First-principles data

Calculations on a substitutional F atom in the topmost atomic layer of the stepped Rh(211) surface (F shifts off the site during geometry optimization) with rev-vdW-DF2 (remark: this method missed its lab check on pure metals) yield a F-for-Rh substitutional energy with μ(F) = E(HF, gas) − ½E(H<sub>2</sub>, gas) and μ(Rh) = E(solid Rh) per atom of -0.02 eV and an energy of segregation from the corresponding site 4.5 Å deep to this site (negative if favorable) of -3.69 eV.

With RPBE on rescaled rev-vdW-DF2 geometries, we obtain for Si substituting for one Mo atom in the first layer of the Mo(100) surface (remark: the same calculation in rev-vdW-DF2 missed its lab check on pure metals) a Si_Mo defect formation energy with chemical potentials from solid Si and solid Mo of -1.56 eV and an energy of segregation from the corresponding site 4.6 Å deep to this site (negative if favorable) of -1.49 eV.

Calculations on As in place of one Si atom 1.9 Å below the Si-terminated NbSi2(10-12) surface with rev-vdW-DF2 (remark: this method missed its lab check on pure metals) yield an energy change on replacing one silicon atom with arsenic drawn from gaseous AsH<sub>3</sub> less 3/2 H<sub>2</sub>, the removed atom going to solid silicon of -0.66 eV and an energy of segregation from the corresponding site 4.1 Å deep to this site (negative if favorable) of -0.10 eV.

Calculations on Ti substituting for one Ir atom in the first layer of the Ir(111) surface with rev-vdW-DF2 (remark: this method missed its lab check on pure metals) yield a Ti_Ir defect formation energy with chemical potentials from solid Ti and solid Ir of -2.46 eV and an energy of segregation from the corresponding site 4.4 Å deep to this site (negative if favorable) of 0.24 eV.

With rev-vdW-DF2, we obtain for Cu-doped stepped Ru(10-15) (one dopant atom on the Ru site 3.9 Å below the surface) (remark: this method missed its lab check on pure metals) a Cu_Ru defect formation energy with chemical potentials from solid Cu and solid Ru of 0.84 eV.

With r2SCAN+rVV10 on rescaled rev-vdW-DF2 geometries, we obtain for Pd in place of one Si atom 0.3 Å below the Ni/Si-terminated NiSi(111) surface (axes b < a < c, Pd relaxes off the site) (remark: the same calculation in rev-vdW-DF2 missed its lab check on pure metals) a Pd_Si defect formation energy with chemical potentials from solid Pd and solid Si of 0.67 eV and an energy of segregation from the corresponding site 4.9 Å deep to this site (negative if favorable) of -0.78 eV.

With RPBE on rescaled rev-vdW-DF2 geometries, we obtain for Si in place of one Mo atom 1.2 Å below the Si-terminated hexagonal MoSi2(10-11) surface (Si shifts off the site during geometry optimization) (remark: the same calculation in rev-vdW-DF2 missed its lab check on pure metals) a Si_Mo defect formation energy with chemical potentials from solid Si and solid Mo of 2.29 eV and an energy of segregation from the corresponding site 4.6 Å deep to this site (negative if favorable) of -1.81 eV.

Calculations on germanium replacing one silicon atom 2.8 Å beneath the C54-phase TiSi<sub>2</sub>(131) surface terminated by silicon and titanium (lattice constants ordered a < b < c) with BEEF-vdW on rescaled rev-vdW-DF2 geometries (remark: the same calculation in rev-vdW-DF2 missed its lab check on pure metals) yield a Ge_Si defect formation energy with chemical potentials from solid Ge and solid Si of 0.44 eV and an energy of segregation from the corresponding site 4.6 Å deep to this site (negative if favorable) of 0.06 eV.

Calculations on Sc in place of one Co atom 3.8 Å below the Si-terminated CoSi2(111) surface (Sc relaxes off the site) with rev-vdW-DF2 (remark: this method missed its lab check on pure metals; the thin clean slab is slightly more stable with its upper planes slid; a host atom moved far off its site) yield a Sc-on-Co substitutional formation energy E<sub>form</sub> with chemical potentials from the elemental solids (Co ferromagnetic) of 1.86 eV.

Calculations on O in place of one Cu atom in the top plane of the Cu(110) surface (O relaxes off the site) with BEEF-vdW on rescaled rev-vdW-DF2 geometries (remark: the same calculation in rev-vdW-DF2 missed its lab check on pure metals; metastable, as the impurity lies lower away from the site) yield a substitution energy ΔE<sub>sub</sub> (O reservoir: H<sub>2</sub>O gas minus H<sub>2</sub>, Cu reservoir: solid Cu) of 1.26 eV and an energy of segregation from the corresponding site 3.7 Å deep to this site (negative if favorable) of -1.28 eV.

With r2SCAN+rVV10 on rescaled rev-vdW-DF2 geometries, we obtain for Cu_W in WSi<sub>2</sub>(112) (tetragonal, Si-terminated, site depth 3.1 Å) (remark: the same calculation in rev-vdW-DF2 missed its lab check on pure metals) a Cu_W defect formation energy with chemical potentials from solid Cu and solid W of 2.11 eV and an energy of segregation from the corresponding site 5.1 Å deep to this site (negative if favorable) of -0.51 eV.

Calculations on one indium atom incorporated on the molybdenum sublattice of Mo<sub>3</sub>Si at 0.6 Å below the silicon-terminated (110) face with RPBE on rescaled rev-vdW-DF2 geometries (remark: the same calculation in rev-vdW-DF2 missed its lab check on pure metals) yield an energy change on replacing one molybdenum atom with indium drawn from gaseous InH<sub>3</sub> less 3/2 H<sub>2</sub>, the removed atom going to solid molybdenum of -0.84 eV and an energy of segregation from the corresponding site 4.1 Å deep to this site (negative if favorable) of -2.07 eV.